r2SCAN predicts that an O atom (bonded to 2 Ga and 2 Zn; to 1 Ga and 2 Zn without the defect; 3.80 Å from the defect) at an O vacancy with one H 2.5 Å away (charge -1; as H on metal; the missing O was bonded to 2 Ga and 2 Zn; the metals nearest to the vacant site are Zn at 1.6 Å, Ga at 2.1 Å, Ga at 2.2 Å, Zn at 2.4 Å and Ga at 3.6 Å) in a-Ga-Zn-O (cation ratio Ga:Zn = 2:1) (remark: such values missed their lab check; a learned potential made the glass; metals trap two of the electrons) has a nuclear quadrupole coupling constant C_Q of ¹⁷O of -3.22 MHz and an EFG asymmetry parameter η of 0.29.
r2SCAN predicts that an O atom (bonded to 3 Ga; 3.61 Å from the defect) at an O vacancy holding one H (charge -1; as H on metal; the missing O was bonded to 3 Ga; nearest metals Ga at 1.6 Å, Ga at 1.9 Å, Ga at 2.1 Å, Ga at 3.2 Å and Ga at 3.4 Å) in amorphous form of Ga₂O₃ (remark: not checked against measurements; a learned potential made the glass; metals trap two of the electrons; without the cell's charged background, about 0.2 eV higher per unit of positive charge; with the core hole its sign may differ) has an initial-state O 1s core-level shift (CLS) from the mean O binding energy in the defect-free film of -0.09 eV and an O 1s binding energy shift in the initial-state approximation, relative to the same atom without the defect of -0.02 eV.
r2SCAN ΔSCF on r2SCAN+rVV10 geometries predicts that a surface Ti atom (bonded to 8 Si, and to Cl and Al of the adsorbate; 0.1 Å above the adsorbate-free surface's top heavy atom) beside reacted AlMeCl2 (inserted into a surface bond) on pristine C54 TiSi₂(001) (adsorbate coverage of 0.64 per nm²) (remark: its lab check passed, but had no case like this; the thin slab distorts; the surface is metastable, as it has a lower form; its calibration, in a metal, may not carry over; other products may be lower) has a Ti 2p3/2 binding energy (referenced to the Fermi level, calibrated to one measured line) of 454.16 eV.
PBEsol on HSE06 geometries gives Al on Hf's site next to Al on Hf's site in HfZrO4 (space group Pc) (polar orthorhombic phase, Hf and Zr in alternate (001) planes, charge -1, spin 1/2, about C1 symmetry, nucleus: Zr with 7 O at 2.03 to 2.33 Å, 2.22 Å from the atom with the most spin) (remark: this charge is never the stable one) a CQ(⁹¹Zr) of -32.1 MHz and a local spin population from Voronoi analysis of -0.006 electrons.